crystal, space group, functional, remark, result
SnAg₃La₂Se₆, C2/m, r2SCAN+rVV10, -, shortest Ag–Se distance 2.83 angstrom; shortest Sn–Se distance 2.87 angstrom; shortest La–Se distance 2.98 angstrom
OsAg₃F₈, P2, r2SCAN+rVV10, -, electron DOS effective mass 20 m0; effective density of states at the conduction band edge at 300 K 2.2e+21 cm^-3; energy of the next same-spin conduction band above the lowest conduction band 0.06 eV; effective mass of a hole (m*_h) 1.3 m0; valence-band density-of-states effective mass 2.3 m0; valence-band effective DOS at 300 K 8.8e+19 cm^-3
RuFeMnSi, F4̄3m, DFT (r2SCAN), -, Mn 3d orbital occupancy per atom 5.7; barycentre of the filled part of the Mn 3d band referenced to the Fermi energy -2.70 eV; Fe 3d orbital occupancy per atom 7.0; barycentre of the filled part of the Fe 3d band referenced to the Fermi energy -1.87 eV; Ru 4d orbital occupancy per atom 7.6; barycentre of the filled part of the Ru 4d band referenced to the Fermi energy -3.18 eV
ZrLaAsO, P4/nmm, DFT (r2SCAN), -, B_0 79 GPa
Pt₄Sc₃Ca, P4/mmm, DFT (r2SCAN), -, plasma frequency 5.78 eV; r.m.s. Fermi speed 6.90 ×10⁵ m/s; interconnect figure of merit ρλ 10.8 ×10⁻¹⁶ Ω m²; minimum plasma frequency 4.88 eV; maximum plasma frequency 6.19 eV; figure of merit ρλ along the optimal transport axis 9.72 ×10⁻¹⁶ Ω m²
La₆SbAs₃S₂, C2/m, r2SCAN+rVV10, -, La 5d orbital occupancy per atom 2.0; La 4f orbital occupancy per atom 0.2; barycentre of the filled part of the La 4f band referenced to the Fermi energy -2.19 eV; Sb 5s orbital occupancy per atom 1.4; barycentre of the filled part of the Sb 5s band referenced to the Fermi energy -9.02 eV; Sb 5p orbital occupancy per atom 3.6
ScRh3Si7, R-3c, DFT (r2SCAN), -, mean Bader charge on scandium atoms 1.68 e; mean Bader charge on rhodium atoms -1.37 e; mean Bader charge on silicon atoms 0.35 e
zircon-type CrPrO₄, -, r2SCAN+U, -, average Bader volume per Pr atom 16.5 Å^3; average Bader volume per Cr atom 7.7 Å^3; average Bader volume per O atom 15.9 Å^3
Ba2Bi2CuZnF14, C2/c, r2SCAN+U, -, V_zz(Ba) 7.30 ×10²¹ V/m²; asymmetry parameter η of the Ba EFG tensor 0.24; Ba quadrupolar coupling constant C_Q (absolute value) 41.7 MHz; highest NQR transition frequency for Ba 21.0 MHz; V_zz(Bi) -17.3 ×10²¹ V/m²; asymmetry parameter η of the Bi EFG tensor 0.61
GaPtMgCa, C2/m, DFT (r2SCAN), -, electronic DOS at the Fermi energy 0.48 per eV per atom
Sc2ZrNi4Ge4, Immm, DFT (r2SCAN), -, electronic DOS at the Fermi energy 0.57 per eV per atom
Ti3Al2Sn, Cmmm, DFT (r2SCAN), "metallic, and in good metals electrons carry most of the heat", Pugh ratio (K/G) 1.48; longitudinal speed of sound 6.48 km s⁻¹; transverse speed of sound 3.87 km s⁻¹; Debye velocity 4.28 km s⁻¹; Debye temperature 495 K; theoretical minimum κ_L 1.2 W/mK
Fe₂ZrBC, Cmcm, DFT (r2SCAN), -, Zr 4d orbital occupancy per atom 2.9; Fe 3d orbital occupancy per atom 6.7; barycentre of the filled part of the Fe 3d band referenced to the Fermi energy -3.04 eV; B 2p orbital occupancy per atom 2.7; barycentre of the filled part of the B 2p band referenced to the Fermi energy -3.89 eV; C 2p orbital occupancy per atom 3.4
Zr2FeZn, P4/mmm, DFT (r2SCAN), -, V_zz(Zn) 0.10 ×10²¹ V/m²; asymmetry parameter η of the Zn EFG tensor 0.00; Zn quadrupolar coupling constant C_Q (absolute value) 0.309 MHz; highest NQR transition frequency for Zn 0.093 MHz
SnY₄N₃, P6₃/mmc, DFT (r2SCAN), -, V_zz(Sn) -35.0 ×10²¹ V/m²; asymmetry parameter η of the Sn EFG tensor 0.00
TiNp₂K₂S₆, C2/m, r2SCAN+rVV10, -, calculated electronic band gap E_g with SOC included 0.00 eV
NaCs₅Br₆, C2/m, r2SCAN+rVV10, -, formation energy -1.95 eV atom⁻¹
C₁₆H₁₁FO₄, P1̄, r2SCAN+rVV10, -, average electron effective mass 3.30 m0
Cr₄CuSe₈, F4̄3m, DFT (r2SCAN), -, net spin moment 0.78 Bohr magnetons per atom
C₉H₁₁IO₃, P1̄, r2SCAN+rVV10, -, average electron effective mass 4.40 m0
AcCoIrO6, P312, r2SCAN+U, -, formation energy -1.81 eV atom⁻¹
InPd₈Ge₂, C2/m, DFT (r2SCAN), -, palladium 4d density of states at the Fermi energy per eV per palladium atom 0.24; indium 5s density of states at the Fermi energy per eV per indium atom 0.079; indium 5p density of states at the Fermi energy per eV per indium atom 0.40; germanium 4s density of states at the Fermi energy per eV per germanium atom 0.072; germanium 4p density of states at the Fermi energy per eV per germanium atom 0.44
TiHf₂S₄, C2/m, DFT (r2SCAN), -, cell volume per atom 18.9 Å³/atom
Ga₂CdLi₈, R3̄m, DFT (r2SCAN), -, mean Bader charge on lithium atoms 0.84 e; mean Bader charge on cadmium atoms -2.36 e; mean Bader charge on gallium atoms -2.18 e